First-principles data

crystal & space group & functional & energy of mixing from Pt3Cu2 and Pd3Cu2 in the R-3m structure [meV/atom] \\
\hline
Cu$_2$PtPd$_2$ & Pm, no. 6 & DFT-HSE06 & -1.387 \\